Calculated properties

r2SCAN shifted to the HSE06 gap gives Cs2Ba2C3O9 (I213, #199) a lowest photon energy with direct absorption coefficient α_dir ≥ 10 μm⁻¹ of 7.59 eV, a coefficient of direct absorption for 589 nm light of 0.00 per μm and a theoretical maximum power conversion efficiency of a 0.5 μm thick solar cell from direct absorption of 0.0 %.

r2SCAN shifted to the HSE06 gap + SOC gives double perovskite BiNaCs2F6 a lowest photon energy with direct absorption coefficient α_dir ≥ 10 μm⁻¹ of 5.56 eV, a coefficient of direct absorption for 589 nm light of 0.00 per μm and a theoretical maximum power conversion efficiency of a 0.5 μm thick solar cell from direct absorption of 0.0 %.

r2SCAN+U shifted to the HSE06 gap predicts that Cs2InCrF6 (Fm-3m) has a lowest photon energy with direct absorption coefficient α_dir ≥ 10 μm⁻¹ of 4.54 eV, a coefficient of direct absorption for 589 nm light of 0.00 per μm and a theoretical maximum power conversion efficiency of a 0.5 μm thick solar cell from direct absorption of 0.0 %.

r2SCAN+U shifted to the HSE06 gap predicts that WNiSrBaO6 (F-43m, #216) has a lowest photon energy with direct absorption coefficient α_dir ≥ 10 μm⁻¹ of 4.83 eV, a coefficient of direct absorption for 589 nm light of 0.00 per μm and a theoretical maximum power conversion efficiency of a 0.5 μm thick solar cell from direct absorption of 0.0 %.

r2SCAN+U shifted to the HSE06 gap predicts that MnMgK2F6 (Fm-3m, #225) has a lowest photon energy with direct absorption coefficient α_dir ≥ 10 μm⁻¹ of 9.16 eV, a coefficient of direct absorption for 589 nm light of 0.00 per μm and a theoretical maximum power conversion efficiency of a 0.5 μm thick solar cell from direct absorption of 0.0 %.

r2SCAN shifted to the HSE06 gap predicts that cubic KSbO3 has a lowest photon energy with direct absorption coefficient α_dir ≥ 10 μm⁻¹ of 5.09 eV, a coefficient of direct absorption for 589 nm light of 0.00 per μm and a theoretical maximum power conversion efficiency of a 0.5 μm thick solar cell from direct absorption of 0.0 %.

r2SCAN+rVV10 shifted to the HSE06 gap gives ScAgFr2Br6 (Fm-3m, #225) a lowest photon energy with direct absorption coefficient α_dir ≥ 10 μm⁻¹ of 4.38 eV, a coefficient of direct absorption for 589 nm light of 0.00 per μm and a theoretical maximum power conversion efficiency of a 0.5 μm thick solar cell from direct absorption of 0.0 %.

r2SCAN+U shifted to the HSE06 gap gives Sr2CrSbO6 (Fm-3m) a lowest photon energy with direct absorption coefficient α_dir ≥ 10 μm⁻¹ of 5.61 eV, a coefficient of direct absorption for 589 nm light of 0.00 per μm and a theoretical maximum power conversion efficiency of a 0.5 μm thick solar cell from direct absorption of 0.0 %.